Computed values

Formula; System; Functional; Remark; Result
amorphous Ta₂O₅ surface with OH at an areal density of 4.7 nm⁻²; "surface O atom (bonded to Ta, and to Zr of the adsorbate; 0.4 Å below the adsorbate-free surface's top heavy atom) beside the adsorbed product of the step O-H* + ZrCp(NMe2)3 → O-Zr(C5H5)(NMe2)2* + HNMe2, surface coverage 0.79 nm⁻²"; HSE06 ΔSCF on r²SCAN+rVV10 geometries; "its lab check passed, but had no case like this; one small patch, and a learned potential made the glass; the surface is metastable, as it has a lower form; the product may have lower forms"; "core-level O 1s binding energy (from the vacuum level of the adsorbate-free surface, calibrated to one measured line) 535.56 eV; core-level O 1s binding-energy shift (relative to the substrate's own line) 0.25 eV"
amorphous InGaZnO4 with 6.9 OH per nm²; "surface O atom (bonded to Ga, and to Ga of the adsorbate; accepting an H bond from O; 0.6 Å below the adsorbate-free surface's top heavy atom) beside the adsorbed product of the step O-Ga(NMe2)2* + H2O → O-Ga(NMe2)(OH)* + HNMe2 (earlier: Ga(NMe2)3 monomer binds at O-H and loses NMe2 as HNMe2), coverage 0.86 per nm²"; PBEsol ΔSCF on r²SCAN+rVV10 geometries; "its lab check passed, but had no case like this; one small patch, and a learned potential made the glass; the surface is metastable, as it has a lower form; the product may have lower forms"; "core-level O 1s binding energy (from the vacuum level of the adsorbate-free surface, calibrated to one measured line) 535.06 eV; core-level O 1s binding-energy shift (relative to the substrate's own line) 0.41 eV"
pristine aluminum (111) substrate; O atom (bonded to C, and to Al of the surface) of intact adsorbed hexafluoroacetylacetone (enol), surface coverage 0.91 nm⁻²; PBEsol ΔSCF on r²SCAN+rVV10 geometries; its lab check passed, but had no case like this; core-level O 1s binding energy (from the Fermi level, calibrated to one measured line) 531.70 eV
hydroxylated m-HfO₂(-111) with 2.3 terminal OH, 2.3 bridging OH and 2.3 H₂O per nm²; "O atom (bonded to C; accepting an H bond from O; one of 5 alike) of intact adsorbed Mo(CO)6, surface coverage 0.76 nm⁻²"; r²SCAN ΔSCF on r²SCAN+rVV10 geometries; its lab check passed, but had no case like this; "core-level O 1s binding energy (from the vacuum level of the adsorbate-free surface, calibrated to one measured line) 539.32 eV; core-level O 1s binding-energy shift (relative to the substrate's own line) 4.58 eV; initial-state part of the O 1s shift (relative to the substrate's own line) 3.77 eV; final-state (screening) part of the O 1s shift (relative to the substrate's own line) 0.81 eV"
TiN(001)/a-SiO₂/TiN(001) MIM structure with 1.7 added oxygen atoms per nm²; "O atom (bonded to 2 Si at 1.62 to 1.65 Å with an angle of 127°; 2.8 Å from the defect's centre; 4.3 Å into the amorphous SiO2 from the electrode's outer plane) at N on O's site (1.9 Å into the amorphous SiO2 from the electrode's outer plane) in a stack"; r²SCAN ΔSCF; "atoms' shifts narrowly missed their lab check; one small model of the interface; the oxide's binding energies are probably too high"; core-level O 1s binding energy (from the Fermi level, calibrated to one measured line) 532.49 eV
amorphous SiO2 with 2.1 OSiMe3 and 2.1 OH per nm²; "surface O atom (bonded to H and Si, and to Hf of the adsorbate; donating an H bond to O; 2.7 Å below the adsorbate-free surface's top heavy atom; one of 2 alike) beside intact adsorbed HfI4, coverage 0.69 per nm²"; HSE06 ΔSCF on r²SCAN+rVV10 geometries; "its lab check passed, but had no case like this; one small patch, and a learned potential made the glass; the surface is metastable, as it has a lower form"; "core-level O 1s binding energy (from the vacuum level of the adsorbate-free surface, calibrated to one measured line) 538.04 eV; core-level O 1s binding-energy shift (relative to the substrate's own line) 0.50 eV"
hydroxylated monoclinic ZrO2(-111), with 4.5 bridging OH per nm²; "surface O atom (bonded to H and Zr, and to C of the adsorbate; 0.4 Å above the adsorbate-free surface's top heavy atom) beside intact adsorbed benzaldehyde, coverage 0.75 per nm²"; HSE06 ΔSCF on r²SCAN+rVV10 geometries; "its lab check passed, but had no case like this; a bond of the surface opens"; "core-level O 1s binding energy (from the vacuum level of the adsorbate-free surface, calibrated to one measured line) 537.73 eV; core-level O 1s binding-energy shift (relative to the substrate's own line) 3.10 eV"
clean β-Si₃N₄(10-10) surface; O atom (bonded to H and C) of intact adsorbed acetic acid, surface coverage 0.76 nm⁻²; r²SCAN ΔSCF on r²SCAN+rVV10 geometries; "its lab check passed, but had no case like this; at best metastable, as a reacted form is lower; a bond of the surface opens"; core-level O 1s binding energy (from the vacuum level of the adsorbate-free surface, calibrated to one measured line) 538.06 eV
orthorhombic Hf₀.₅Zr₀.₅O₂ capacitor with W(001) electrodes; "O atom (bonded to 2 Zr at 2.02 to 2.15 Å and 1 Hf at 2.29 Å; 2.1 Å from the defect's centre; 4.0 Å into the orthorhombic Hf0.5Zr0.5O2 from the electrode's outer plane that the polarization points towards) at an O vacancy (2.0 Å into the orthorhombic Hf0.5Zr0.5O2 from the electrode's outer plane that the polarization points towards) in a stack"; r²SCAN ΔSCF; "atoms' shifts narrowly missed their lab check; one small model of the interface; the oxide's binding energies are probably too high"; core-level O 1s binding energy (from the Fermi level, calibrated to one measured line) 530.68 eV
clean C54-TiSi₂(001) slab; "O atom (bonded to C and Ti; one of 2 alike) of intact adsorbed Ti(OiPr)4, surface coverage 0.64 nm⁻²"; r²SCAN ΔSCF on r²SCAN+rVV10 geometries; "its lab check passed, but had no case like this; the thin slab distorts; the surface is metastable, as it has a lower form"; core-level O 1s binding energy (from the Fermi level, calibrated to one measured line) 530.82 eV
hydroxylated α-Al2O3(0001), with 15.3 bridging OH per nm²; "O atom (in C4H10O2Sb; bonded to C and Sb; accepting an H bond from O; one of 2 alike) of the adsorbed product of the step O-H* + Sb(OEt)3 → O-Sb(OEt)2* + EtOH, coverage 0.73 per nm²"; PBEsol ΔSCF on r²SCAN+rVV10 geometries; "its lab check passed, but had no case like this; the product may have lower forms; less sure, as electrons probably drifted into a level that the hole pulls down"; "core-level O 1s binding energy (from the vacuum level of the adsorbate-free surface, calibrated to one measured line) 535.56 eV; core-level O 1s binding-energy shift (relative to the substrate's own line) 1.22 eV"
hydroxylated anatase TiO2(001), with 4.7 terminal OH per nm²; "surface O atom (bonded to H and 2 Ti, and to Ti of the adsorbate; 1.2 Å below the adsorbate-free surface's top heavy atom) beside the adsorbed product of the step O-Ti(OEt)3* + H2O → O-Ti(OH)(OEt)2* + EtOH (earlier: Ti(OEt)4 monomer binds at O-H and loses OEt as EtOH), coverage 0.78 per nm²"; HSE06 ΔSCF on r²SCAN+rVV10 geometries; "its lab check passed, but had no case like this; the real surface's full reconstruction is left out; the product may have lower forms"; "core-level O 1s binding energy (from the vacuum level of the adsorbate-free surface, calibrated to one measured line) 537.09 eV; core-level O 1s binding-energy shift (relative to the substrate's own line) 1.33 eV"
Mo(110)/a-SiO₂/Mo(110) stack with 1.8 extra O atoms per nm²; "O atom (bonded to 2 Si at 1.62 Å and 1 La at 2.91 Å; bonded to the added La; 3.8 Å into the amorphous SiO2 from the electrode's outer plane) at La on Mo's site (1.6 Å into the amorphous SiO2 from the electrode's outer plane) in a stack"; LAK ΔSCF on r²SCAN geometries; "atoms' shifts narrowly missed their lab check; one small model of the interface; the stack has a lower, rebuilt form; includes a wider rearrangement of the stack; atoms move off their sites; the oxide's binding energies are probably too high"; core-level O 1s binding energy (from the Fermi level, calibrated to one measured line) 533.15 eV
bare Pd(111); "O atom (in C5MoO5; bonded to C; O-C 1.16 Å; one of 3 alike) of reacted Mo(CO)6 (split into C5MoO5 (on Pd) and CO (on Pd)), coverage 0.95 per nm²"; PBEsol ΔSCF on r²SCAN+rVV10 geometries; "its lab check passed, but had no case like this; other products may be lower"; core-level O 1s binding energy (from the Fermi level, calibrated to one measured line) 531.31 eV
TiN(001)/a-ZrO₂/TiN(001) MIM structure with 5.2 added oxygen atoms per nm²; "added O atom (bonded to 5 Ti at 2.10 to 2.22 Å; 2.3 Å into the electrode from the electrode's outer plane) at interstitial O (2.3 Å into the electrode from the electrode's outer plane) in a stack"; LAK ΔSCF on r²SCAN geometries; "atoms' shifts narrowly missed their lab check; one small model of the interface; includes a wider rearrangement of the stack; atoms move off their sites"; core-level O 1s binding energy (from the Fermi level, calibrated to one measured line) 530.95 eV
hydroxylated wurtzite ZnO(0001), with 5.6 bridging OH per nm²; "O atom (bonded to C, and to Zn of the surface; O-C 1.30 Å, O-surface Zn 2.07 Å) of intact adsorbed Mo(CO)6, coverage 0.92 per nm²"; HSE06 ΔSCF on r²SCAN+rVV10 geometries; "its lab check passed, but had no case like this; the slab has an unscreened polarization field; the slab's own field lowers the top's lines by roughly 0.2 eV against the substrate's; a bond of the surface opens"; "core-level O 1s binding energy (from the vacuum level of the adsorbate-free surface, calibrated to one measured line) 533.84 eV; core-level O 1s binding-energy shift (relative to the substrate's own line) 0.73 eV"
H–Si(100)(2×1) with one Si–H bond per dimer atom; "O atom (in C2HCoO2; bonded to C; one of 2 alike) of the adsorbed product of the step Si-H* + CoCp(CO)2 → Si-Co(CO)2* + CpH, surface coverage 0.85 nm⁻²"; HSE06 ΔSCF on r²SCAN+rVV10 geometries; "its lab check passed, but had no case like this; the product may have lower forms"; core-level O 1s binding energy (from the vacuum level of the adsorbate-free surface, calibrated to one measured line) 537.30 eV
bare β-Ga2O3(010); "surface O atom (bonded to 2 Ga, and to Hf of the adsorbate; 0.1 Å below the adsorbate-free surface's top heavy atom; one of 2 alike) beside intact adsorbed HfCp(NMe2)3, coverage 0.73 per nm²"; PBEsol ΔSCF on r²SCAN+rVV10 geometries; "its lab check passed, but had no case like this; the surface is metastable, as it has a lower form; partly dissociated, with a bond stretched by over 18%; a bond of the surface opens"; "core-level O 1s binding energy (from the vacuum level of the adsorbate-free surface, calibrated to one measured line) 536.52 eV; core-level O 1s binding-energy shift (relative to the substrate's own line) 0.10 eV"
hydroxylated MgO(111), with 13.1 bridging OH per nm²; "surface O atom (bonded to H and 3 Mg, and to In of the adsorbate; donating 2 H bonds to O; 0.2 Å above the adsorbate-free surface's top heavy atom) beside intact adsorbed InMe3, coverage 1.09 per nm²"; PBEsol ΔSCF on r²SCAN+rVV10 geometries; its lab check passed, but had no case like this; "core-level O 1s binding energy (from the vacuum level of the adsorbate-free surface, calibrated to one measured line) 534.30 eV; core-level O 1s binding-energy shift (relative to the substrate's own line) 1.94 eV"
pristine copper (111) substrate; "O atom (bonded to C; one of 3 alike) of intact adsorbed Co(CO)3(NO), surface coverage 1.14 nm⁻²"; r²SCAN ΔSCF on r²SCAN+rVV10 geometries; its lab check passed, but had no case like this; core-level O 1s binding energy (from the Fermi level, calibrated to one measured line) 532.36 eV
germanium (100) surface (2×1) whose dimers each carry one hydrogen atom and one OH group, with all the groups on the same side of the row; "O atom (in O2; bonded to O, and to Ge of the surface; one of 2 alike) of reacted O3 (split into O (on Ge) and O2 (on Ge)), surface coverage 0.78 nm⁻²"; PBEsol ΔSCF on r²SCAN+rVV10 geometries; "other products may be lower; less sure, as electrons probably drifted into a level that the hole pulls down"; core-level O 1s binding energy (from the vacuum level of the adsorbate-free surface, calibrated to one measured line) 536.20 eV
clean In₀.₅Ga₀.₅As(110); "O atom (in O2; bonded to O, and to Ga of the surface) of reacted O3 (split into O2 (on As and Ga) and O (on As and Ga)), surface coverage 0.69 nm⁻²"; r²SCAN ΔSCF on r²SCAN+rVV10 geometries; "its lab check passed, but had no case like this; the alloy is an ordered stand-in; other products may be lower; less sure, as electrons probably drifted into a level that the hole pulls down"; core-level O 1s binding energy (from the vacuum level of the adsorbate-free surface, calibrated to one measured line) 535.95 eV
orthorhombic Hf0.5Zr0.5O2 between TiN(111) electrodes with 5.6 more O per nm²; "O atom (bonded to 2 Hf at 2.01 to 2.63 Å, 1 Zr at 2.13 Å and 1 La at 2.26 Å; bonded to the added La; 4.0 Å into the orthorhombic Hf0.5Zr0.5O2 from the electrode's outer plane that the polarization points away from) at La on Zr's site (2.9 Å into the orthorhombic Hf0.5Zr0.5O2 from the electrode's outer plane that the polarization points away from) in a stack"; r²SCAN ΔSCF; "atoms' shifts narrowly missed their lab check; one small model of the interface; the oxide has a head-to-head domain wall; the oxide's binding energies are probably too high"; core-level O 1s binding energy (from the Fermi level, calibrated to one measured line) 531.12 eV